ordered TaPtS3Te0.5Se0.5, freestanding sheet | DFT-LDA (remark: doubtful: it includes the strain energy of another functional's geometry) | ΔE_mix vs. isostructural 2D TaPtS3Se and 2D TaPtS3Te: -1.271 meV per atom